Calculated properties

With HISS, we obtain for MgIn2S4 (space group Fd-3m) a HISS-predicted energy gap of 3.12 eV and an offset of the lowest direct gap above the band gap calculated with HISS of 0.00 eV.
Calculations on Rb₂GaTaSe₃S₂ (space group C2, #5) with r2SCAN+rVV10 yield a net spin moment of 0.00 Bohr magnetons per atom.
Calculations on MgMn₆Ge₆ (space group Cmmm, #65) with r2SCAN yield a bulk modulus B_0 of 72 GPa.
Calculations on the Pb₃Zr₆N₄ (0001) surface (space group P6₃/mmc, #194) with r2SCAN yield a work function Φ of 4.67 eV.